{"formula": "monoclinic (P21/c) Hf0.5Zr0.5O2 with Ge on 6.25% of the cation sites", "case": "clamped to the polar phase's (001) plane at +3% biaxial strain, in its own lowest orientation, one quasi-random Hf15Zr15Ge2O64 cell", "xc": "r2SCAN+rVV10", "ECN of O": 3.2, "average bond distance of O to its bonded neighbors [Å]": 2.115}